Simulation summary

According to r²SCAN, Ba3Sc2O7 [I4/mmm] has an average Bader volume per Ba atom of 23.5 Å^3, an average Bader volume per Sc atom of 8.1 Å^3 and an average Bader volume per O atom of 14.6 Å^3.